{"compound": "WCo", "space_group": "P4/mmm", "method": "PET-OMat-S (machine-learned potential)", "formation energy [eV/atom]": 0.1}
{"compound": "MgGeAs2", "space_group": "Pna21, no. 33", "method": "PET-MAD-S 1.6 (machine-learned potential)", "formation energy [eV/atom]": -0.3}
{"compound": "CdSr2AsSb", "space_group": "Cmc21, no. 36", "method": "PET-OMat-S (machine-learned potential)", "formation energy [eV/atom]": -0.9}
{"compound": "Sc2TiS4", "space_group": "Cmmm", "method": "WC", "formation energy [eV/atom]": -2.0}
{"compound": "CrRbTeS", "space_group": "Cm, no. 8", "method": "HSE06", "formation energy [eV/atom]": -0.9}
{"compound": "Zn2HgBeTe4", "space_group": "P-4m2, no. 115", "method": "SevenNet-l3i5 (machine-learned potential)", "formation energy [eV/atom]": -0.4}
{"compound": "Cu3Ta", "space_group": "Fm-3m, no. 225", "method": "PBEsol", "formation energy [eV/atom]": 0.1}
{"compound": "AlSbSe3", "space_group": "C2/m", "method": "N12", "remark": "doubtful: it includes the strain energy of another functional's geometry", "formation energy [eV/atom]": -0.4}
{"compound": "AlGa5N2Sb4", "space_group": "P3m1, no. 156", "method": "PBEsol", "formation energy [eV/atom]": 0.2}
{"compound": "CdPbSrO2Cl2", "space_group": "Cm, no. 8", "method": "WC", "remark": "doubtful: it includes the strain energy of another functional's geometry", "formation energy [eV/atom]": -1.7}
{"compound": "HfNa2Br6", "space_group": "C2/m, no. 12", "method": "LDA", "remark": "doubtful: it includes the strain energy of another functional's geometry", "formation energy [eV/atom]": -1.9}
{"compound": "YVIr2Al", "space_group": "I-4m2", "method": "AM05", "formation energy [eV/atom]": -0.7}
{"compound": "GaZnMn", "space_group": "P4/nmm, no. 129", "method": "HSE06", "remark": "doubtful", "formation energy [eV/atom]": 0.0}
{"compound": "Al2GaIn3P4As2", "space_group": "Cm, no. 8", "method": "SevenNet-l3i5+D3(BJ) (machine-learned potential)", "formation energy [eV/atom]": -0.3}
{"compound": "Ni2HfP2", "space_group": "P-3m1, no. 164", "method": "r²SCAN", "formation energy [eV/atom]": -0.9}
{"compound": "Ru3W5", "space_group": "P4/mmm, no. 123", "method": "LDA", "formation energy [eV/atom]": 0.3}
{"compound": "Sn4Cu2Ni", "space_group": "C2/m, no. 12", "method": "r²SCAN+rVV10", "formation energy [eV/atom]": -0.1}
{"compound": "BiAl6Ba2Sb", "space_group": "Amm2, no. 38", "method": "r²SCAN+SOC", "remark": "doubtful: it includes the strain energy of another functional's geometry", "formation energy [eV/atom]": -0.3}
{"compound": "Ta4Pt3", "space_group": "P6/mmm", "method": "vdW-DF-C09", "formation energy [eV/atom]": -0.5}
{"compound": "Ga2Li2Se3S", "space_group": "C2, no. 5", "method": "HSE06", "formation energy [eV/atom]": -1.1}
{"compound": "PtK2Sb2", "space_group": "Cmcm, no. 63", "method": "AM05", "formation energy [eV/atom]": -0.4}
{"compound": "SrCa3Au4Sb4", "space_group": "Fmm2", "method": "PET-OMAD-S (machine-learned potential)", "formation energy [eV/atom]": -0.8}
{"compound": "HfVS4", "space_group": "P2/m", "method": "rVV10", "formation energy [eV/atom]": -1.3}
{"compound": "MgCd3Se2Te2", "space_group": "Cmm2", "method": "PBEsol", "formation energy [eV/atom]": -0.6}
{"compound": "PdKRb2Cl2F4", "space_group": "I4/m, no. 87", "method": "PBEsol", "formation energy [eV/atom]": -1.9}
{"compound": "isokite (MgCaPO4F)", "method": "r²SCAN+D3(BJ)", "remark": "doubtful: it includes the strain energy of another functional's geometry", "formation energy [eV/atom]": -3.3}
{"compound": "Bi2Ca4BaO2", "space_group": "Pmm2, no. 25", "method": "MS1", "formation energy [eV/atom]": -1.8}
{"compound": "Fr2MnI4Cl2", "space_group": "I4/mmm", "method": "r²SCAN", "formation energy [eV/atom]": -1.4}
{"compound": "ScYAs2", "space_group": "R-3m, no. 166", "method": "HSE06", "remark": "doubtful: it includes the strain energy of another functional's geometry", "formation energy [eV/atom]": -1.7}
{"compound": "Ba2Ag6SnPb", "space_group": "Amm2", "method": "optPBE-vdW", "formation energy [eV/atom]": -0.3}
{"compound": "Ga3InN3As", "space_group": "P3m1, no. 156", "method": "optB88-vdW", "formation energy [eV/atom]": -0.3}
{"compound": "MgCa4Te4S", "space_group": "Immm, no. 71", "method": "HSE06", "formation energy [eV/atom]": -1.7}